Rh2SrBa3O9 in P-3m1 was studied in CHGNet 0.3.0 (machine-learned potential), where its volume equals 16.4 Å³/atom.